* LiGeNbO₅ (space group Pnma): r²SCAN+rVV10 magnetic moment 0.00 μB per atom
* calcium magnesium manganese oxide CaMgMn₂O₄ (space group Cmmm): r2SCAN mean atomic volume 11.0 Å³ per atom
* tin bismuth antimonide SnBi₂Sb₂ (space group P3̄m1): r2SCAN minimum plasma energy ħω_p over all directions 2.13 eV, ħω_p (largest principal component) 2.33 eV, plasma energy along the a direction 2.33 eV, intraband plasma frequency for b-axis polarisation 2.33 eV, c-axis plasma frequency 2.13 eV, rms Fermi velocity 6.21 10⁵ m/s
* Cs3SbTe4 (space group Pnma), (230) surface: r²SCAN+rVV10 specific surface energy 0.28 J m-2
* intermetallic TaMn (space group Pm3̄m): PBEsol bulk modulus B 260 GPa
* intermetallic WMo₂Tc₃Al (space group P4/mmm): r2SCAN bulk modulus B 267 GPa
* strontium iron oxide SrFe₂O₄ (space group P2₁): r²SCAN+U ΔEf -2.15 eV/atom
* Mg₄Pd₄GeSb₃ (space group P4̄3m): r²SCAN+rVV10 smallest principal plasma frequency ħω_p 4.87 eV, median-to-maximum ratio of the plasma frequencies along the three principal axes 1, flat-surface solar absorptance 30 %, visible light transmittance of a film 10 nm thick 84 %, localized surface plasmon resonance quality factor −ε1/ε2 at 633 nm 3.33, power reflection coefficient at 633 nm 82 %